Ge2NSc2Y2 [No. 139], neutral C at an interstitial site (C_i), 35-atom cell by GGA-PBEsol → density of states within about 0.4 eV of the Fermi level 0.500 states/eV per atom
IrMgP [No. 14] by r²SCAN+rVV10 → density of states within about 0.4 eV of the Fermi level 0.194 states/eV per atom